Simulation summary

RuPt$_{12}$Pd$_3$ [P4/mmm, No. 123], substitutional gold on the platinum site (Au$_{Pt}$) (site 4 of 5), sublattice concentration 1/24 | DFT-PBEsol | average DOS within approximately ±0.4 eV of the Fermi level: 1.465 states/eV per atom
VNi2Si3 [R3m], Ge substituting for Si (site 2 of 3), 1 in 12 | DFT (r2SCAN) | average DOS within approximately ±0.4 eV of the Fermi level: 0.496 states/eV per atom
ZrTi$_2$NiSi$_4$ [Pm, No. 6], neutral vacant zirconium site (Va$_{Zr}$), supercell of 32 atoms | HISS+SOC | average DOS within approximately ±0.4 eV of the Fermi level: 0.384 states/eV per atom
In4N2PAs [P1], S substituting for N (site 1 of 2), 1 in 8 | vdW-DF-cx | average DOS within approximately ±0.4 eV of the Fermi level: 0.118 states/eV per atom
Zr$_4$IrPt [P4/mcc, No. 124], neutral vacant iridium site (Va$_{Ir}$), supercell of 24 atoms | vdW-DF-C09 (remark: doubtful: the average over energy may be far from the value at the Fermi level itself, and can even change the other way) | average DOS within approximately ±0.4 eV of the Fermi level: 1.251 states/eV per atom
CuBi$_4$Te$_7$ [P$\bar{3}$m1, No. 164], substitutional tin on the bismuth site (Sn$_{Bi}$) (site 2 of 2), sublattice concentration 1/12 | r²SCAN+rVV10+SOC | average DOS within approximately ±0.4 eV of the Fermi level: 0.460 states/eV per atom
V2NiSi2 [C2/m] | DFT (r2SCAN) | average DOS within approximately ±0.4 eV of the Fermi level: 0.586 states/eV per atom
Cu$_2$GeTe$_3$ [Cm, No. 8] | TASK | average DOS within approximately ±0.4 eV of the Fermi level: 0.159 states/eV per atom
CuCN$_2$ [Cmcm, No. 63], 2D sheet, 2-layer-thick film | DFT (LDA) (remark: doubtful) | average DOS within approximately ±0.4 eV of the Fermi level: 0.238 states/eV per atom
TaNbCAs [P$\bar{3}$m1, No. 164], substitutional tin on the arsenic site (Sn$_{As}$), sublattice concentration 1/8 | hybrid DFT (HSE06) | average DOS within approximately ±0.4 eV of the Fermi level: 0.271 states/eV per atom
La$_8$As$_5$S$_3$ [R$\bar{3}$m, No. 166] | WC | average DOS within approximately ±0.4 eV of the Fermi level: 0.340 states/eV per atom
Nb3Ir [Pm-3n], Lu substituting for Nb, 1 in 24 | DFT-PBEsol | average DOS within approximately ±0.4 eV of the Fermi level: 0.737 states/eV per atom
LaRh$_2$Zn$_5$ [Immm, No. 71] | DFT-PBEsol | average DOS within approximately ±0.4 eV of the Fermi level: 0.462 states/eV per atom
Zr3Ni4Si4 [Immm], neutral Zr vacancy (12-fold site), 33-atom cell | HISS | average DOS within approximately ±0.4 eV of the Fermi level: 0.331 states/eV per atom
MgY$_8$S$_4$ [C2/m, No. 12], neutral carbon interstitial (C$_{i}$), supercell of 26 atoms | hybrid DFT (HSE06) | average DOS within approximately ±0.4 eV of the Fermi level: 0.499 states/eV per atom
SrCa$_2$YSe$_4$ [P2/m, No. 10] | rSCAN | average DOS within approximately ±0.4 eV of the Fermi level: 0.271 states/eV per atom